First-principles data

F-terminated m-HfO2(-111) (18.3 F nm⁻²), surface Hf atom (bonded to 3 O, 4 F and H; 2.1 Å below the adsorbate-free surface's top heavy atom) beside intact adsorbed SiH2(NHtBu)2, surface coverage 0.76 nm⁻²; r2SCAN ΔSCF on r2SCAN+rVV10 geometries (remark: its lab check passed, but had no case like this; the surface is metastable, as it has a lower form; a bond of the surface opens; less sure for a transition metal in a compound); initial-state part of the Hf 4f7/2 shift (relative to the substrate's own line): 0.58 eV